Crystal & System & Method & Remark & one third of the trace of the optical dielectric tensor \\
\hline
tetragonal (P42/nmc) HfO2 with Sc on 6.25% of the cation sites and V on 6.25% of the cation sites & stress-free, one quasi-random Hf28Sc2V2O64 cell & PBEsol & not checked against measurements; the tetragonal cell is distorted, and is tetragonal only on average; the cell is held, and may deform if free & 5.31 \\
tetragonal P42/nmc HfO2 with Sr and Nb substituting 6.25% and 12.5% of the cations, respectively & zero external stress, random alloy modelled by one Hf26Nb4Sr2O64 SQS & r2SCAN & not checked against measurements; the tetragonal cell is distorted, and is tetragonal only on average & 4.75 \\
Hf0.5Zr0.5O2:Gd,Si (P21/c monoclinic), Gd on 6.25% and Si on 3.12% of cation sites, compensating vacancies on 1.56% of O sites & zero external stress, random alloy modelled by one Zr15Hf14Gd2SiO63 SQS & r2SCAN & not checked against measurements & 4.57 \\
tetragonal P42/nmc Hf0.5Zr0.5O2 with Sr and Ta substituting 6.25% and 12.5% of the cations, respectively & zero external stress, random alloy modelled by one Hf13Zr13Ta4Sr2O64 SQS & HSE06 & not checked against measurements; the tetragonal cell is distorted, and is tetragonal only on average & 4.61 \\
Ge- and Sn-codoped o-ZrO2 (Pca2₁), Ge at 3.12% and Sn at 3.12% of the cation sublattice & zero external stress, random alloy modelled by one Zr30GeSnO64 SQS & LDA & not checked against measurements & 5.46 \\
magnesium and tantalum co-doped Hf0.5Zr0.5O2, monoclinic P21/c polymorph, 6.25% and 12.5% of cation sites respectively & zero external stress, random alloy modelled by one Hf13Zr13Ta4Mg2O64 SQS & PBEsol & not checked against measurements & 5.15 \\
Sc,H-codoped monoclinic ZrO2 (P21/c) with Sc on 6.25% of cation sites and H on 3.12% of anion sites & zero external stress, random alloy modelled by one Zr30Sc2O62H2 SQS & r2SCAN & not checked against measurements & 4.83 \\
HfO2:Y,Ge (P21/c monoclinic), Y on 12.5% and Ge on 6.25% of cation sites, compensating vacancies on 3.12% of O sites & zero external stress, random alloy modelled by one Hf26Y4Ge2O62 SQS & r2SCAN+rVV10 & not checked against measurements & 4.43 \\
scandium and phosphorus co-doped HfO2, monoclinic P21/c polymorph, 3.12% and 3.12% of cation sites respectively & zero external stress, random alloy modelled by one Hf30ScPO64 SQS & r2SCAN+rVV10 & not checked against measurements & 4.47 \\
Sc- and P-codoped o-Hf0.5Zr0.5O2 (Pca2₁), Sc at 9.38% and P at 9.38% of the cation sublattice & zero external stress, random alloy modelled by one Hf13Zr13Sc3P3O64 SQS & HSE06 & not checked against measurements & 4.33 \\
Ge- and Ce-codoped o-ZrO2 (Pca2₁), Ge at 6.25% and Ce at 6.25% of the cation sublattice & zero external stress, random alloy modelled by one Zr28Ge2Ce2O64 SQS & r2SCAN+rVV10 & not checked against measurements & 5.12 \\
monoclinic (P21/c) Hf0.25Zr0.75O2 with Ti on 6.25% of the cation sites & stress-free, one quasi-random Zr23Hf7Ti2O64 cell & HSE06 & not checked against measurements & 4.53 \\
monoclinic (P21/c) HfO2 with S on 3.12% of the anion sites & stress-free, Hf32O62S2 cell & r2SCAN+rVV10 & not checked against measurements & 4.81 \\
polar orthorhombic (Pca21) ZrO2 with Al on 6.25% of the cation sites and Cl on 3.12% of the anion sites & zero external stress, random alloy modelled by one Zr30Al2O62Cl2 SQS & PBEsol & not checked against measurements & 5.41 \\
Ti-doped t-Hf0.75Zr0.25O2 (P42/nmc, 3.12% Ti on cation sites) & zero external stress, random alloy modelled by one Hf23Zr8TiO64 SQS & LDA & not checked against measurements & 5.37 \\
P42/nmc tetragonal HfO2, Mg on 6.25% of cation sites, compensating O vacancies on 3.12% of O sites & epitaxially strained to the (111) plane of the polar phase at -2% biaxial strain, in its own lowest-energy orientation, single Hf30Mg2O62 SQS & r2SCAN & not checked against measurements; the tetragonal cell is distorted, and is tetragonal only on average & 4.46 \\
monoclinic (P21/c) Hf0.5Zr0.5O2 with La on 12.5% of the cation sites, Ti on 6.25% of the cation sites and compensating vacancies on 3.12% of the O sites & stress-free, one quasi-random Hf13Zr13La4Ti2O62 cell & r2SCAN+rVV10 & not checked against measurements & 4.77 \\
Zn- and W-codoped o-ZrO2 (Pca2₁), Zn at 6.25% and W at 6.25% of the cation sublattice & zero external stress, random alloy modelled by one Zr28Zn2W2O64 SQS & r2SCAN & not checked against measurements & 5.12 \\
polar orthorhombic (Pca21) Hf0.5Zr0.5O2 with Y on 3.12% of the cation sites and F on 1.56% of the anion sites & zero external stress, random alloy modelled by one Zr16Hf15YO63F SQS & r2SCAN & not checked against measurements & 4.82 \\
monoclinic (P21/c) HfO2 with Si on 6.25% of the cation sites and Sn on 6.25% of the cation sites & stress-free, one quasi-random Hf28Si2Sn2O64 cell & r2SCAN & not checked against measurements & 4.46 \\
P42/nmc tetragonal ZrO2, Ho on 18.8% of cation sites, compensating O vacancies on 4.69% of O sites & zero external stress, random alloy modelled by one Zr26Ho6O61 SQS & LDA & not checked against measurements; the tetragonal cell is distorted, and is tetragonal only on average; nearer to cubic than to tetragonal & 5.32 \\
polar orthorhombic (Pca21) HfO2 with C on 1.56% of the anion sites and compensating vacancies on 1.56% of the O sites & stress-free, Hf32CO62 cell & HSE06 & not checked against measurements & 4.53 \\
Li-doped monoclinic Hf0.5Zr0.5O2 (P21/c) with Li on 6.25% of cation sites and charge-compensating vacancies on 4.69% of O sites & zero external stress, random alloy modelled by one Hf15Zr15Li2O61 SQS & HSE06 & not checked against measurements & 4.22 \\
monoclinic (P21/c) Hf0.5Zr0.5O2 with Al on 3.12% of the cation sites and P on 3.12% of the cation sites & stress-free, one quasi-random Hf15Zr15AlPO64 cell & LDA & not checked against measurements & 5.01 \\
polar o-HfO2 with 6.25% of the cations replaced by Ho and 1.56% of the O sites left vacant as compensation & zero external stress, random alloy modelled by one Hf30Ho2O63 SQS & PBEsol & not checked against measurements & 5.07 \\
tetragonal P42/nmc ZrO2 with Y and V substituting 6.25% and 6.25% of the cations, respectively & zero external stress, random alloy modelled by one Zr28Y2V2O64 SQS & PBEsol & not checked against measurements & 5.60 \\
tetragonal P42/nmc ZrO2 with Y and Mo substituting 6.25% and 3.12% of the cations, respectively & zero external stress, random alloy modelled by one Zr29Y2MoO64 SQS & PBEsol & not checked against measurements & 5.59 \\
polar o-Hf0.25Zr0.75O2 with 3.12% of the cations replaced by Mg and 1.56% of the O sites left vacant as compensation & zero external stress, random alloy modelled by one Zr24Hf7MgO63 SQS & PBEsol & not checked against measurements & 5.34 \\